GeSnS2Se2, sheet, -2.4% uniaxial strain along a shortest lattice vector by DFT (LDA) => valence band maximum below the vacuum level 5.94 eV
cubic Pd2HoCa (No. 225), biaxial ε_∥ = +1.5%, (001) plane by DFT-PBE (remark: not the ground state) => magnetic moment 0.90 μB per atom
trigonal Zn2MgS3 (No. 156) by DFT-PBEsol => average electron effective mass 0.19 m_e
Ti2NbCN2 (P-3m1), -4.5% biaxial strain in the (0001) plane by optB88-vdW (remark: doubtful: the k-mesh, or the interpolation on it, may be too coarse) => electronic DOS in a window of about ±0.2 eV centered on the Fermi energy 0.378 states/eV per atom
orthorhombic PdPtSi (No. 38) by DFT-PBEsol => volume 14.1 Å³ per atom
tetragonal AlIn2PSb2 (No. 119) by DFT-PBE => calculated band gap 0.27 eV
tetragonal Hf2ZrBa3O9 (No. 123) by DFT-PBEsol => volume 14.5 Å³ per atom
hexagonal BiBaLi (No. 189), ε_[0001] = +2%, uniaxial by PBE+D3 => lowest ω_opt(Γ) (< 0 if imaginary) 41.87 1/cm
orthorhombic Ni3CoB2 (No. 42) by TPSS => electronic DOS in a window of about ±0.2 eV centered on the Fermi energy 0.658 states/eV per atom, spin polarisation in the vicinity of the Fermi level -14.45 %, highest spin moment of any atom 0.960 μB
cubic TiSnO3 by RPBE => hole effective mass (harmonic mean over directions) 0.349 m_e
V2Te2P, sheet by DFT-PBEsol => calculated band gap 0.00 eV
orthorhombic Al4PAs3 (No. 25), biaxial ε_∥ = +3%, (001) plane by DFT-PBEsol => lowest ω_opt(Γ) (< 0 if imaginary) 89.54 1/cm